{"compound": "osmium monosilicide", "space_group": "Pm-3m", "system": "atomic site-swapping disorder, S_LRO = 0.75, versus 1 for the ordered crystal and 0 for random site occupancy", "method": "PBEsol", "remark": "the lattice partly rebuilt itself on relaxing", "typical Os–Os NN distance [Å]": 2.80, "typical distance d(Os–Si) to the closest Si atom [Å]": 2.43, "typical Si–Si NN distance [Å]": 2.64}
{"compound": "Os2Al3", "space_group": "I4/mmm", "system": "atomic site-swapping disorder, long-range order parameter 0.75, where 1 is ordered and 0 random, begun with parallel moments", "method": "PBEsol", "typical Os–Os NN distance [Å]": 2.75, "typical distance d(Os–Al) to the closest Al atom [Å]": 2.52, "typical Al–Al NN distance [Å]": 2.66}